Crystal & Space group & System & Theory & Result \\
\hline
Co3CuNb2 & R-3m & +2% biaxial strain in the (10-10) plane, other dimensions held & WC & mean density of states in a window of roughly ±0.2 eV centred on EF 1.454 states/eV per atom \\
LaP2Pt2Sr & P-3m1 & +2% biaxial strain in the (0001) plane, other dimensions held & HSE06 & calculated E_gap 0.00 eV \\